{"compound": "isolated Zr⁰–Zr⁰ atom pair", "system": "lowest electronic state found, spin-unrestricted", "method": "scalar-relativistic Hartree-Fock", "remark": "the basis may hold a barely bound electron too tightly; unlike r2SCAN's", "number of spin-up minus spin-down electrons with the atoms 0.35 Å apart": 2}
{"compound": "bare Cu2O(111) surface", "system": "ordered monolayer of the sulfonic acid C6H6O3S (R-SO3H → RSO3* + H*, R = phenyl, H* on a surface anion)", "method": "BEEF-vdW on rev-vdW-DF2 geometries", "remark": "this kind of calculation missed its lab check; a non-stoichiometric surface may be more stable; at one density or more, not every molecule is bonded to the surface; at one density or more, protons moved, so the layer isn't quite the equation's product; at one density or more, includes a rearrangement of the surface", "more stable of the coverages 3.23 and 4.84 by energy per molecule [molecules/nm²]": 3.23}
{"compound": "S–Zn pair (neutral atoms, isolated)", "system": "lowest electronic state found, spin-unrestricted", "method": "scalar-relativistic r2SCAN", "number of spin-up minus spin-down electrons with the atoms 1.8 Å apart": 0.00, "number of spin-up minus spin-down electrons with the atoms 2 Å apart": 0.00}
{"compound": "a 4-atom Pd cluster on Ru(0001)", "system": "lowest form found, unreacted with the surface", "method": "RPBE", "remark": "the same calculation in r2SCAN+rVV10 missed its lab check; a larger cell may hold a lower, longer shape; this method wrongly makes the bulk metal magnetic", "ΔE per atom relative to bulk metal [eV]": -0.13}
{"compound": "β-Si3N4", "space_group": "P63/m", "system": "Ta on Si's site, in its lowest form at each charge", "method": "DFT (r2SCAN)", "remark": "the supercell may bias an open shell's anisotropy; not checked against measurements", "slope of the defect formation energy versus biaxial strain in the (001) plane (tensile positive) for charge state 0 [meV/%]": -186, "minimum ∂E_form/∂ε over orientations, uniaxial tension along [100] with lateral relaxation, charge state 0 [meV/%]": -114, "highest slope of formation energy vs. tensile strain among defect orientations, uniaxial stress along [100], charge 0 [meV/%]": 4}
{"compound": "gas-phase dissociative ionization e⁻ + Si(allyl)H3 → SiH3 + allyl⁺ + 2 e⁻", "method": "PBE0-D3(BJ)//ωB97X-D3(BJ)", "remark": "not checked against measurements", "0 K thermochemical limit for the reaction [eV]": 11.07}
{"compound": "Σ11 (113)[1-10] symmetric tilt grain boundary in rock-salt TiN", "method": "RPBE", "remark": "not checked against measurements", "specific grain boundary energy [J m⁻²]": 2.146}
{"compound": "hydroxylated monoclinic HfO2(-111), with 2.3 terminal OH and 2.3 bridging OH per nm²", "system": "C atom (in C9H21O3Ti; bonded to H, O and 2 C; one of 3 alike) of the adsorbed product of the step O-H* + Ti(OiPr)4 → O-Ti(OiPr)3* + iPrOH, coverage 0.76 per nm²", "method": "r2SCAN on r2SCAN+rVV10 geometries", "remark": "the product may have lower forms", "Bader atomic charge q(C) in the electronic ground state [e]": 0.49, "final-state partial charge on C from Bader analysis, including the charge of the core hole [e]": -0.59, "core-hole-induced increase in the adsorbate's Bader electron count (overestimates CT)": 0.16, "CLS_max − CLS_min for C 1s over like atoms (initial state) [eV]": 0.32}